Simulation summary

formula; space group; theory; remark; formation energy referenced to the Cmmm phases of Ba3SrO4 and Pb3SrO4 [meV/atom]
Ba2PbSrO4; Cmmm; HSE06 hybrid DFT; doubtful: the cell and its end members may not have kept one structure; -1.355